{"compound": "Sr2ZnO2Cl2", "space_group": "C2/m", "method": "DFT-HSE06", "calculated direct gap E_g,dir [eV]": 5.547}